Simulation summary

Within rev-vdW-DF2, Sn₃HfS₅Te₃ (P3m1) is found to have an atomic volume of 26.1 Å^3/atom.